| crystal | symmetry | method | computed bandgap energy [eV] |
|---|---|---|---|
| Ba3La2Al2O11 | I4mm | DFT-HSE06 | 1.2 |